{"compound": "O ingress at the Si-terminated (112) face of MoSi2 (tetragonal)", "system": "initial state: most stable subsurface site down to 2.15 Å, final state: most stable site 2.15–4.3 Å deep, moving atom: the most weakly adsorbed of 8 O per cell (9.7 nm⁻²), others remain adsorbed", "method": "rev-vdW-DF2", "remark": "not checked against measurements; the layer reconstructs the surface, and other reconstructions may be lower; a whole plane shifted sideways, so it may depend on the slab's size; metastable, as a structure with a displaced host atom lies over 1 eV lower; not the effective barrier, as the route passes a lower minimum that would trap the atom", "energy of the saddle point relative to the starting site (without zero-point energy) [eV]": 3.17}
{"compound": "inward diffusion of F at the Rh(100) surface", "system": "the most weakly bound atom of an adsorbed layer of 10.4 F atoms/nm² (6 per cell), with the others left on the surface, from its most stable site up to 2.15 Å deep to that 2.15 to 4.3 Å deep", "method": "RPBE on rescaled rev-vdW-DF2 geometries", "remark": "not checked against measurements; metastable, as a structure with another adatom moved lies lower; the saddle leads to a state with a displaced host atom; the saddle leads to a state with another adatom moved; not the effective barrier, as the route passes a lower minimum that would trap the atom", "energy of the saddle point relative to the starting site (without zero-point energy) [eV]": 2.40}
{"compound": "diffusion of H toward the bulk at the Ni/Si-terminated NiSi(111) surface", "system": "lattice parameters ordered b < a < c, most weakly bound atom from the H adlayer of 10.4 atoms nm⁻² (8 per cell), remaining adatoms untouched on the surface, moving from its lowest-energy site at 0–2.15 Å depth to its lowest-energy site at 2.15–4.3 Å depth", "method": "rev-vdW-DF2", "remark": "not checked against measurements; not the effective barrier, as the route passes a lower minimum that would trap the atom", "energy of the saddle point relative to the starting site (without zero-point energy) [eV]": 0.74}
{"compound": "O diffusing outward at the Ru(10-10) surface", "system": "1.4 O atoms/nm², from the lowest-energy site at a depth of 2.15–4.3 Å to the lowest-energy site within 2.15 Å below the surface", "method": "BEEF-vdW on rescaled rev-vdW-DF2 geometries", "remark": "not checked against measurements; not the effective barrier, as the route passes a lower minimum that would trap the atom", "energy of the saddle point relative to the starting site (without zero-point energy) [eV]": 1.37}